First-principles data

triclinic C₁₄H₁₆MgN₂O₁₂ (P1̄, no. 2)
functional: r2SCAN+rVV10
electron band mass: 30.00 m_0

C15H20O4S (P-1)
functional: r2SCAN+rVV10
electron band mass: 12.00 m_0